DFT results

With one-shot HSE06 on r2SCAN+rVV10 orbitals and geometries, we obtain for an unsupported 5-cation-layer (111) slab cleaved from ferroelectric o-Hf0.5Zr0.5O2 (Pca21) (polarized along c, alternating planes of hafnium and zirconium, 4 oxygen per 45 Å² of each face exchanged one-to-one for NH) (remark: not checked against measurements; sensitive to the arrangement of H; the k-mesh can miss a band edge) an ionization energy at the positive polar face of 4.20 eV, an ionization potential of the negatively polarized surface of 5.92 eV, an electron affinity (positive polarization face) of 0.85 eV, an electron affinity (EA) on the face with negative polarisation charge of 2.56 eV and a calculated energy gap (counting any surface states) of 3.35 eV.
Calculations on a substrate-free HfO2 film 6 cation layers thick, cut parallel to the (110) plane of the tetragonal P42/nmc crystal (reference cell for hkl: 3.6 × 3.6 × 5.2 Å, adsorbate loading per face: 2 HCl per 26 Å²) with r2SCAN+rVV10 (remark: not checked against measurements; it may have no barrier to the lower form; sensitive to the arrangement of H; only metastable; the k-mesh can miss a band edge) yield a mean ionization potential (IP) of the top and bottom surfaces of 8.07 eV, an electron affinity E_vac − EC (avg. of both sides) of 3.73 eV and a calculated energy gap (counting any surface states) of 4.34 eV.